First-principles data

- CaBe2Ge2-type CeNi₂As₂: DFT (r2SCAN) volume 16 Å³/atom
- BiSbTe₂O₇ (C2): DFT (r2SCAN) volume 17 Å³/atom
- SrMgPdAg (R3m): SevenNet-l3i5 (machine-learned potential) volume 25 Å³/atom
- LaCrSe₃ (Pnma): DFT (PBEsol) volume 22 Å³/atom